1. LaYCo4Cd4As4 (space group Pm): DFT-PBEsol formation energy -0.28 eV/atom